Q: What does r²SCAN give for Mg at the (11-21)[1-100] symmetric tilt grain boundary in hcp Ru (1.19 solute atoms per nm²) (remark: this method missed its lab check)?
A: The strongest-binding-site segregation energy, relative to the most stable site in bulk Ru (negative if bound) is -0.61 eV.